trigonal Pd3P2S8(0001) with a cubic PrB6(111) overlayer | r2SCAN+rVV10 (remark: this method failed a lab check: work of separation) | separation work 0.173 J m-2
hexagonal AlN(11-20) on a 4H SiC(11-20) substrate | r2SCAN+rVV10 with HSE06 band edges | barrier height for holes going from the film to the substrate -1.99 eV | barrier height for electrons going from the substrate to the film 0.516 eV
P63/mmc Zn(0001) on F-43m NdPdBi(110) | r2SCAN+rVV10 | shortest nearest-neighbour distance across the interface 2.61 angstrom | interface dipole (ID) 0.761 eV
film of Ta(110) on TiN(001) | r2SCAN+rVV10 | ideal work of separation (W_sep) 2.78 J m-2 | metal–substrate work of adhesion Wa (not exceeding 2σ_metal) 2.78 J m-2 | contact angle 91.5 deg | metal–substrate distance 1.60 angstrom
hexagonal MoSe2(0001) with a cubic SrCl2(111) overlayer | r2SCAN+rVV10 | separation work 0.202 J m-2 | shortest nearest-neighbour distance across the interface 3.34 angstrom | interface dipole (ID) 0.0858 eV
β-Ag2MoO4(111) on a hexagonal WS2(0001) substrate | r2SCAN+rVV10 with HSE06 band edges | barrier height for holes going from the film to the substrate 0.183 eV | barrier height for electrons going from the substrate to the film 2.17 eV
Ta4CuNa7Sb4O24 (P-4), (100)-oriented surface | r2SCAN | surface energy σ 1.2 J m-2
TiO2(112) [I41/amd] on a rhombohedral CdCN2(01-12) substrate | r2SCAN+rVV10 with HSE06 band edges | barrier height for holes going from the film to the substrate -1.89 eV | barrier height for electrons going from the substrate to the film -1.89 eV
Fm-3m NaF(100) on Fm-3m K2PtCl6(100) | r2SCAN+rVV10 | separation work 0.156 J m-2 | shortest nearest-neighbour distance across the interface 2.80 angstrom | interface dipole (ID) -0.519 eV
OsRe5Ti14ScB18 (Amm2) | r2SCAN | compression modulus 256 GPa
AlP0.9375As0.0625/ZnTe0.5S0.5 heterostructure grown on GaAs0.72P0.28(110) | HSE06 with spin–orbit coupling | barrier height for holes going from the first layer to the second layer -0.415 eV | calculated energy gap of the first layer 2.09 eV | calculated energy gap of the second layer 2.21 eV
Al2Sc6O (Fm-3m) | BEEF-vdW | net magnetization 0.0 μ_B/atom
Nb3MoB8 (P6/mmm), partner: Mg(0001), face: (0 0 1) | r2SCAN | adhesion work on the Mg(0001) surface (r2SCAN meta-GGA) 3.38 J m-2
monoclinic BiScO3(010) with a cubic MgAl2O4(110) overlayer | r2SCAN+rVV10 | separation work 2.09 J m-2 | shortest nearest-neighbour distance across the interface 1.85 angstrom
Fm-3m Au(111) on P63/mmc MoTe2(0001) | r2SCAN+rVV10 | shortest nearest-neighbour distance across the interface 2.81 angstrom | interface dipole (ID) 0.843 eV
1L-SnSe2/1L-MoSi2N4 | HSE06 with r2SCAN's spin-orbit shift | calculated energy gap of the bottom layer 2.40 eV | calculated energy gap of the top layer 1.45 eV
Fm-3m CaO(100) on F-43m GaP(100) | r2SCAN+rVV10 | separation work 0.896 J m-2 | shortest nearest-neighbour distance across the interface 1.95 angstrom | interface dipole (ID) -2.78 eV
C2/m Ta2Te3(20-1) on F-43m ZnS(100) | r2SCAN+rVV10 | shortest nearest-neighbour distance across the interface 2.93 angstrom | interface dipole (ID) -0.530 eV
Ru2Si on top of GaP(100) | r2SCAN | interface energy 0.684 J m-2
P4/mmm CoPt(100) on P42/nmc HfO2(100) | r2SCAN+rVV10 with HSE06 band edges (remark: this method failed a lab check: a barrier's change between two metals on one substrate) | electron injection barrier 2.41 eV | hole injection barrier 3.89 eV
monoclinic SrBi2O4(100) with a trigonal Ag2F(01-11) overlayer | r2SCAN+rVV10 (remark: this method failed a lab check: work of separation) | separation work 0.571 J m-2
fcc Pt(111) on tetragonal TeO2(101) | r2SCAN+rVV10 with HSE06 band edges (remark: this method failed a lab check: a barrier's change between two metals on one substrate) | electron injection barrier 1.99 eV | hole injection barrier 2.14 eV
tetragonal InGaAs2(001) [zincblende (100)] with a rock-salt LiF(100) overlayer, lattice match 3 | r2SCAN+rVV10 | separation work 0.338 J m-2 | shortest nearest-neighbour distance across the interface 2.23 angstrom | interface dipole (ID) -1.35 eV
BeCa2N2 (I4/mmm) | r2SCAN | D_calc 2.69 g cm⁻³ | energy above the convex hull of competing phases -31 meV/atom | cohesive energy 4.65 eV/atom